Calculated properties

NbPo2H in R3m by r²SCAN+D3(BJ) → formation enthalpy -0.33 eV/atom
1T-vanadium disulfide, Al_V, x_Al = 25% by rVV10 → unit cell dimension a 3.343 angstrom, unit cell dimension c 5.671 angstrom, mean dopant–neighbour distance over the 6 closest atoms 2.401 angstrom, relative change in mean atomic volume 3.535 %
monoclinic In₇GaP₇Sb in Cm, monoclinic, neutral Pᵢ, relative to the pure elements, supercell of 32 atoms by PET-OMat-S+D3(BJ) (machine-learned potential) → E_f 2.07 eV
WSn3S4Se4 in R3m by MS-B86bl → DOS near E_F (about ±0.4 eV) 0.414 states/eV per atom
Fe5Co in P-3m1, (11-20) surface, 4.0 Å film by PBEsol → workfunction 4.88 eV
tetragonal HfNbIn in I4mm, tetragonal, neutral V_In, cell size N_atoms = 27 by HSE06 → DOS near E_F (about ±0.4 eV) 0.593 states/eV per atom
tetragonal Y₂TaBiO₈ in I4̄m2, tetragonal by r²SCAN → effective mass of electrons 0.84 m0
trigonal In₂Bi₂Te₅ in P3̄m1, trigonal, Pb_In, 1-in-8 replacement by r²SCAN+D3(BJ) → substitution energy E_sub -0.02 eV
rhombohedral ZrTiNi₂Ge₂ in R3m, rhombohedral, (112̄0) surface, thickness t = 4.0 Å by r²SCAN+rVV10 → specific surface energy 2.33 J/m2
Fr2VOF5 in I4mm, (100) surface, 12.7 Å film by r²SCAN → theoretical energy gap 3.04 eV
monoclinic CeY₃Rh₄P₄ in C2, monoclinic by PET-OMat-S (machine-learned potential) → bulk elastic modulus 136 GPa
tetragonal Pd₂Ge in I4/mmm, tetragonal, Zn_Ge, 1-in-8 replacement by r²SCAN → DOS near E_F (about ±0.4 eV) 0.411 states/eV per atom
tetragonal Sc₂AgGa₂ in P4/mbm, tetragonal, (100) surface, thickness t = 10.1 Å by PBEsol → specific surface energy 1.64 J/m2
monoclinic Mo₂SSe₂Te in Cm, monoclinic, 2D sheet, 1 layer thick by mTASK (remark: doubtful) → electron affinity χ 3.10 eV
trigonal SrCu₂GeS₄ in P3₂21, trigonal, neutral Hᵢ, cell size N_atoms = 24 by HSE06 → theoretical widest DOS gap near the Fermi level E_F 1.862 eV, theoretical occupied-unoccupied gap 0.372 eV, net magnetic moment of the simulation cell (spin only) 1 μ_B, largest atomic spin magnetic moment 0.221 μ_B [lab value: undoped SrCu2GeS4 (trigonal): band gap = 2.8 eV]
triclinic Ni₄Al₂Si₅Ge in P1, triclinic by r²SCAN → density 5.287 g/cc, average nearest-neighbor distance ⟨d_NN⟩ 2.378 angstrom, unit cell dimension a 5.499 angstrom, cell parameter along the b axis 5.506 angstrom, unit cell dimension c 5.886 angstrom, mean Ge–neighbor distance (4 nearest neighbors) 2.444 angstrom